Calculated properties

| Crystal | Space group | Method | Result |
|---|---|---|---|
| BaCaAuTe3 | Cmcm | r2SCAN+rVV10 | Te 5p orbital occupancy per atom 5.0; occupied Te 5p band centre relative to E_F -1.84 eV |
| InGaP2S8 | P222 | r2SCAN+rVV10 | P 3p orbital occupancy per atom 2.8; S 3p orbital occupancy per atom 4.5; occupied S 3p band centre relative to the VBM -2.40 eV |
| Cu5FeO8 | F-43m | r2SCAN+U | Cu 3d orbital occupancy per atom 9.1; occupied Cu 3d band centre relative to the VBM -4.31 eV; Fe 3d orbital occupancy per atom 5.7; occupied Fe 3d band centre relative to the VBM -6.07 eV; O 2p orbital occupancy per atom 5.1; occupied O 2p band centre relative to the VBM -3.71 eV |
| Hf5Co4Pt | P4/mmm | DFT-r2SCAN | Hf 5d orbital occupancy per atom 3.1; occupied Hf 5d band centre relative to E_F -2.75 eV; Co 3d orbital occupancy per atom 7.7; occupied Co 3d band centre relative to E_F -2.58 eV; Pt 5d orbital occupancy per atom 8.9; occupied Pt 5d band centre relative to E_F -4.39 eV |
| KPu2F8 | C2/m | r2SCAN+U | K 3p orbital occupancy per atom 6.0; occupied K 3p band centre relative to E_F -12.90 eV; Pu 6d orbital occupancy per atom 1.0; occupied Pu 6d band centre relative to E_F -6.17 eV; Pu 5f orbital occupancy per atom 4.8; occupied Pu 5f band centre relative to E_F -2.28 eV |
| D024 ZrPd3 | - | DFT-r2SCAN | Zr 4d orbital occupancy per atom 2.8; occupied Zr 4d band centre relative to E_F -3.51 eV; Pd 4d orbital occupancy per atom 9.3; occupied Pd 4d band centre relative to E_F -3.66 eV |
| YAg8Ga4 | I4/mmm | DFT-r2SCAN | Y 4d orbital occupancy per atom 2.1; occupied Y 4d band centre relative to E_F -2.29 eV; Ag 4d orbital occupancy per atom 9.8; occupied Ag 4d band centre relative to E_F -5.27 eV; Ga 4s orbital occupancy per atom 1.2; occupied Ga 4s band centre relative to E_F -7.18 eV |
| La6Mg23Sb | Fm-3m | DFT-r2SCAN | Sb 5p orbital occupancy per atom 3.6; occupied Sb 5p band centre relative to E_F -2.29 eV |